orthorhombic Ca₃SbP (space group Pnma, #62), at 600 K; r2SCAN+rVV10; upper cut-off frequency enclosing 50% of the integrated spectral thermal conductivity κ(ω): 114 cm^-1; upper cut-off frequency enclosing 90% of the integrated spectral thermal conductivity κ(ω): 242 cm^-1
CuPdO2 (space group Pmna), at 600 K; DFT-r2SCAN; upper cut-off frequency enclosing 50% of the integrated spectral thermal conductivity κ(ω): 75 cm^-1; upper cut-off frequency enclosing 90% of the integrated spectral thermal conductivity κ(ω): 176 cm^-1
trigonal YCrIrO₆ (space group P-31c, #163), at 600 K; r2SCAN+U; upper cut-off frequency enclosing 50% of the integrated spectral thermal conductivity κ(ω): 66 cm^-1; upper cut-off frequency enclosing 90% of the integrated spectral thermal conductivity κ(ω): 170 cm^-1
CaAl2Si2-type BaMg₂As₂ (space group P-3m1, #164), at 600 K; r2SCAN+rVV10; upper cut-off frequency enclosing 50% of the integrated spectral thermal conductivity κ(ω): 57 cm^-1; upper cut-off frequency enclosing 90% of the integrated spectral thermal conductivity κ(ω): 128 cm^-1
MgCoTeO6 (space group P-31c), at 600 K; r2SCAN+U; upper cut-off frequency enclosing 50% of the integrated spectral thermal conductivity κ(ω): 90 cm^-1; upper cut-off frequency enclosing 90% of the integrated spectral thermal conductivity κ(ω): 232 cm^-1
rhombohedral La2NiMnO6 (space group R-3), at 300 K; r2SCAN+U; upper cut-off frequency enclosing 50% of the integrated spectral thermal conductivity κ(ω): 89 cm^-1; upper cut-off frequency enclosing 90% of the integrated spectral thermal conductivity κ(ω): 322 cm^-1
orthorhombic LiSi₂N₃ (space group Cmc2₁, #36), at 300 K; DFT-r2SCAN; upper cut-off frequency enclosing 50% of the integrated spectral thermal conductivity κ(ω): 148 cm^-1; upper cut-off frequency enclosing 90% of the integrated spectral thermal conductivity κ(ω): 288 cm^-1
rhombohedral InGa₄Sb₅ (space group R3m, #160), at 600 K; r2SCAN+rVV10; upper cut-off frequency enclosing 50% of the integrated spectral thermal conductivity κ(ω): 38 cm^-1; upper cut-off frequency enclosing 90% of the integrated spectral thermal conductivity κ(ω): 97 cm^-1
ZrS (space group P4/nmm), at 300 K; DFT-r2SCAN; upper cut-off frequency enclosing 50% of the integrated spectral thermal conductivity κ(ω): 91 cm^-1; upper cut-off frequency enclosing 90% of the integrated spectral thermal conductivity κ(ω): 169 cm^-1
monoclinic Hf(AsO₄)F (space group C2/m, #12), at 300 K; DFT-r2SCAN; upper cut-off frequency enclosing 50% of the integrated spectral thermal conductivity κ(ω): 60 cm^-1; upper cut-off frequency enclosing 90% of the integrated spectral thermal conductivity κ(ω): 184 cm^-1
jeremejevite (Al₆(BO₃)₅F₃), at 300 K; DFT-r2SCAN; upper cut-off frequency enclosing 50% of the integrated spectral thermal conductivity κ(ω): 98 cm^-1; upper cut-off frequency enclosing 90% of the integrated spectral thermal conductivity κ(ω): 262 cm^-1
rhombohedral NaCrSe₂ (space group R-3m, #166), at 300 K; DFT-r2SCAN; upper cut-off frequency enclosing 50% of the integrated spectral thermal conductivity κ(ω): 91 cm^-1; upper cut-off frequency enclosing 90% of the integrated spectral thermal conductivity κ(ω): 155 cm^-1
BaEu2ZnO5 (space group Pnma), at 300 K; DFT-r2SCAN; upper cut-off frequency enclosing 50% of the integrated spectral thermal conductivity κ(ω): 48 cm^-1; upper cut-off frequency enclosing 90% of the integrated spectral thermal conductivity κ(ω): 177 cm^-1
HfS2 (space group R-3m), at 600 K; r2SCAN+rVV10; upper cut-off frequency enclosing 50% of the integrated spectral thermal conductivity κ(ω): 45 cm^-1; upper cut-off frequency enclosing 90% of the integrated spectral thermal conductivity κ(ω): 120 cm^-1
tetragonal KYCu₂O₄ (space group P4/mmm, #123), at 600 K; DFT-r2SCAN; upper cut-off frequency enclosing 50% of the integrated spectral thermal conductivity κ(ω): 89 cm^-1; upper cut-off frequency enclosing 90% of the integrated spectral thermal conductivity κ(ω): 303 cm^-1
hexagonal Sm₃MnAlS₇ (space group P6₃, #173), at 300 K; DFT-r2SCAN; upper cut-off frequency enclosing 50% of the integrated spectral thermal conductivity κ(ω): 36 cm^-1; upper cut-off frequency enclosing 90% of the integrated spectral thermal conductivity κ(ω): 74 cm^-1
orthorhombic TaPt₂ (space group Cmcm, #63), at 600 K; DFT-r2SCAN; upper cut-off frequency enclosing 50% of the integrated spectral thermal conductivity κ(ω): 52 cm^-1; upper cut-off frequency enclosing 90% of the integrated spectral thermal conductivity κ(ω): 117 cm^-1
Ag6SiO4(SO4) (space group I41/amd), at 300 K; DFT-r2SCAN; upper cut-off frequency enclosing 50% of the integrated spectral thermal conductivity κ(ω): 39 cm^-1; upper cut-off frequency enclosing 90% of the integrated spectral thermal conductivity κ(ω): 273 cm^-1
Li2CaGeO4 (space group I-42m), at 600 K; DFT-r2SCAN; upper cut-off frequency enclosing 50% of the integrated spectral thermal conductivity κ(ω): 107 cm^-1; upper cut-off frequency enclosing 90% of the integrated spectral thermal conductivity κ(ω): 349 cm^-1
monoclinic Ca₂GaGeN (space group P2₁/m, #11), at 300 K; DFT-r2SCAN; upper cut-off frequency enclosing 50% of the integrated spectral thermal conductivity κ(ω): 49 cm^-1; upper cut-off frequency enclosing 90% of the integrated spectral thermal conductivity κ(ω): 117 cm^-1
Cu3Au-type TiPt₃, at 300 K; DFT-r2SCAN; upper cut-off frequency enclosing 50% of the integrated spectral thermal conductivity κ(ω): 82 cm^-1; upper cut-off frequency enclosing 90% of the integrated spectral thermal conductivity κ(ω): 194 cm^-1
CaNiSi2O6 (space group C2/c), at 300 K; r2SCAN+U; upper cut-off frequency enclosing 50% of the integrated spectral thermal conductivity κ(ω): 90 cm^-1; upper cut-off frequency enclosing 90% of the integrated spectral thermal conductivity κ(ω): 268 cm^-1
tetragonal CaZnAsF (space group P4/nmm, #129), at 300 K; DFT-r2SCAN; upper cut-off frequency enclosing 50% of the integrated spectral thermal conductivity κ(ω): 59 cm^-1; upper cut-off frequency enclosing 90% of the integrated spectral thermal conductivity κ(ω): 226 cm^-1
monoclinic GdY₃O₆ (space group C2, #5), at 300 K; DFT-r2SCAN; upper cut-off frequency enclosing 50% of the integrated spectral thermal conductivity κ(ω): 55 cm^-1; upper cut-off frequency enclosing 90% of the integrated spectral thermal conductivity κ(ω): 98 cm^-1
rhombohedral Mg₃IrO₆ (space group R-3, #148), at 300 K; DFT-r2SCAN; upper cut-off frequency enclosing 50% of the integrated spectral thermal conductivity κ(ω): 68 cm^-1; upper cut-off frequency enclosing 90% of the integrated spectral thermal conductivity κ(ω): 184 cm^-1
tetragonal BaScS₂F (space group P4/mmm, #123), at 600 K; DFT-r2SCAN; upper cut-off frequency enclosing 50% of the integrated spectral thermal conductivity κ(ω): 132 cm^-1; upper cut-off frequency enclosing 90% of the integrated spectral thermal conductivity κ(ω): 291 cm^-1
orthorhombic Sr₂MgBiSb (space group Cmc2₁, #36), at 300 K; r2SCAN+rVV10; upper cut-off frequency enclosing 50% of the integrated spectral thermal conductivity κ(ω): 32 cm^-1; upper cut-off frequency enclosing 90% of the integrated spectral thermal conductivity κ(ω): 82 cm^-1
orthorhombic distrontium cerium oxide (space group Pbam, #55), at 600 K; DFT-r2SCAN; upper cut-off frequency enclosing 50% of the integrated spectral thermal conductivity κ(ω): 62 cm^-1; upper cut-off frequency enclosing 90% of the integrated spectral thermal conductivity κ(ω): 172 cm^-1
Co2FeAl (space group Fm-3m), at 600 K; DFT-r2SCAN; upper cut-off frequency enclosing 50% of the integrated spectral thermal conductivity κ(ω): 156 cm^-1; upper cut-off frequency enclosing 90% of the integrated spectral thermal conductivity κ(ω): 230 cm^-1
cubic MgZn₃Se₄ (space group P-43m, #215), at 300 K; DFT-r2SCAN; upper cut-off frequency enclosing 50% of the integrated spectral thermal conductivity κ(ω): 46 cm^-1; upper cut-off frequency enclosing 90% of the integrated spectral thermal conductivity κ(ω): 95 cm^-1
rhombohedral Sr₄NiO₆ (space group R-3c, #167), at 600 K; r2SCAN+U; upper cut-off frequency enclosing 50% of the integrated spectral thermal conductivity κ(ω): 61 cm^-1; upper cut-off frequency enclosing 90% of the integrated spectral thermal conductivity κ(ω): 209 cm^-1
orthorhombic Ca₂MnAs₂ (space group Cmc2₁, #36), at 600 K; DFT-r2SCAN; upper cut-off frequency enclosing 50% of the integrated spectral thermal conductivity κ(ω): 51 cm^-1; upper cut-off frequency enclosing 90% of the integrated spectral thermal conductivity κ(ω): 127 cm^-1